Computed values

[LDA] BaCu2SiS4 (I-42m): volume = 20 Å³/atom